We ran optPBE-vdW on F replacing O in cubic K2Pb2O3 (space group #199) (on 1 of 12 sublattice sites) (remark: doubtful: it includes the strain energy of another functional's geometry) and found that its substitution energy is -0.66 eV.
When Al replacing Ge in orthorhombic YGe (space group #62) (on 1 of 16 sublattice sites) is calculated with HSE (remark: doubtful: it includes the strain energy of another functional's geometry), the substitution energy is 0.67 eV.
We ran GGA-PBEsol on Zn replacing Pt (7-fold site) in triclinic Nb4Pt5Sn5 (space group #1) (on 1 of 10 sublattice sites) (remark: doubtful) and found that its substitution energy is 3.10 eV.
When Tl substituting for In (site 2 of 3) in In3Ga2Al3P8 (space group Cm) (1 in 6) is calculated with vdW-DF2 (remark: doubtful: it includes the strain energy of another functional's geometry), the substitution energy is 1.22 eV.
We ran SevenNet-l3i5 (machine-learned potential) on In replacing Ga in tetragonal GaSn2Sb (space group #122) (on 1 of 8 sublattice sites) and found that its substitution energy is 0.30 eV.
When Cd substituting for Ag (14-fold site) in Ca2ScAg3 (space group P4/mmm) (1 in 12) is calculated with GGA-PBEsol, the substitution energy is 0.00 eV.
When Ga replacing Pt (site 3 of 5) in tetragonal RuPt12Pd3 (space group #123) (on 1 of 24 sublattice sites) is calculated with r²SCAN, the substitution energy is -1.66 eV.
When Bi replacing Sb (4-fold site) in orthorhombic Ca2Rh4InSb3 (space group #21) (on 1 of 9 sublattice sites) is calculated with GGA-PBEsol, the substitution energy is 0.78 eV.
We ran HSE on F replacing O (next to 4 V) in cubic V2Si2O7 (space group #227) (on 1 of 28 sublattice sites) (remark: doubtful: the run may have ended in a false, metastable or unconverged electronic or spin state) and found that its substitution energy is 1.74 eV.
We ran GGA-PBEsol on Cl replacing I in monoclinic KHBrI (space group #6) (on 1 of 8 sublattice sites) and found that its substitution energy is -0.73 eV.
When As substituting for Te (site 4 of 5) in Cd2Zn3Te5 (space group R3m) (1 in 20) is calculated with HSE (remark: doubtful: it includes the strain energy of another functional's geometry), the substitution energy is 1.78 eV.
When Ge replacing Al in tetragonal Ta4NiAl (space group #124) (on 1 of 4 sublattice sites) is calculated with GGA-PBEsol, the substitution energy is -1.00 eV.
When Ag replacing Pd (12-fold site) in hexagonal SrPd6Si4 (space group #187) (on 1 of 18 sublattice sites) is calculated with GGA-PBEsol, the substitution energy is 1.42 eV.
When Ni replacing Fe in monoclinic LiFeW2O8 (space group #15) (on 1 of 4 sublattice sites) is calculated with HSE (remark: not the ground state; doubtful: it includes the strain energy of another functional's geometry), the substitution energy is 2.43 eV.
We ran GGA-PBEsol on Bi substituting for Zr in Ba2ZrTiO6 (space group P4mm) (1 in 4) (remark: doubtful) and found that its substitution energy is 8.25 eV.
We ran MACE-MPA-0 (machine-learned potential) on Cd substituting for Ga (site 3 of 4) in Ga4AlP2Sb3 (space group R3m) (1 in 16) and found that its substitution energy is 0.13 eV.
We ran GGA-PBEsol on Au replacing Pd (next to 6 Ag, 2 In and 3 Ni) in trigonal PdNiAgIn2 (space group #156) (on 1 of 6 sublattice sites) and found that its substitution energy is 0.19 eV.
When B replacing C in rhombohedral Hf2CSb (space group #166) (on 1 of 7 sublattice sites) is calculated with HSE, the substitution energy is 0.44 eV.
When As replacing Al (3-fold site) in D011 nickel trialuminide (on 1 of 24 sublattice sites) is calculated with r2SCAN+rVV10 (remark: doubtful: it includes the strain energy of another functional's geometry), the substitution energy is 0.84 eV.
We ran AM05 on F replacing O (2-fold site) in monoclinic lithium metaniobate (space group #6) (on 1 of 18 sublattice sites) (remark: doubtful: it includes the strain energy of another functional's geometry) and found that its substitution energy is -0.72 eV.
When Cu replacing Au in CsCl-type caesium auride (on 1 of 16 sublattice sites) is calculated with GGA-PBEsol (remark: doubtful), the substitution energy is 1.51 eV.
We ran HSE on Sn replacing Pb in monoclinic SrPb2Te3 (space group #12) (on 1 of 10 sublattice sites) and found that its substitution energy is 0.47 eV.
We ran MS-PBEl on Au replacing Co in L12 VCo3 (on 1 of 24 sublattice sites) (remark: doubtful: it includes the strain energy of another functional's geometry) and found that its substitution energy is 0.95 eV.
We ran r2SCAN+rVV10 on Rh replacing Ir (next to 6 Ga and 7 Ir) in monoclinic Ir2Ga (space group #10) (on 1 of 16 sublattice sites) and found that its substitution energy is -0.48 eV.